{"formula": "Ni", "sg": "Fm-3m", "experiment": "saturation moment per atom 0.6 μB (fcc)", "xc": "DFT-LDA", "net magnetic moment [μB per atom]": 0.6}
{"formula": "dwornikite (NiSO4·H2O)", "xc": "vdW-DF2", "remark": "in its own antiferromagnetic order", "net magnetic moment [μB per atom]": 0.0}